DFT results

Compound; Space group; System; Theory; Result
Sc2Y2GaN5; R-3m; -; HISS; theoretical VBM–CBM gap 1.85 eV
monoclinic benzene (C6H6); -; -3% biaxial strain in the (001) plane; rVV10; theoretical E_g (direct) 4.212 eV